First-principles data

La2Ti3VO10 (space group No. 21) by r2SCAN+U -> 5d orbital population per La atom (occupied states) 1.1, occupied La 5d band center relative to the Fermi level -5.92 eV, 4f orbital population per La atom (occupied states) 0.2, occupied La 4f band center relative to the Fermi level -4.85 eV, 3d orbital population per Ti atom (occupied states) 2.0, occupied Ti 3d band center relative to the Fermi level -6.02 eV
VNiRuPt (space group Pmmm) by r2SCAN meta-GGA -> 5d orbital population per Pt atom (occupied states) 8.9, occupied Pt 5d band center relative to the Fermi level -4.33 eV
Sc4Ru2CuAl (space group R-3m) by r2SCAN meta-GGA -> 3p orbital population per Al atom (occupied states) 2.5, occupied Al 3p band center relative to the Fermi level -2.42 eV
Sr2Pd3Bi (space group No. 166) by r2SCAN meta-GGA -> 4d orbital population per Pd atom (occupied states) 9.5, occupied Pd 4d band center relative to the Fermi level -2.75 eV, 6s orbital population per Bi atom (occupied states) 1.8, occupied Bi 6s band center relative to the Fermi level -11.41 eV, 6p orbital population per Bi atom (occupied states) 3.8, occupied Bi 6p band center relative to the Fermi level -3.35 eV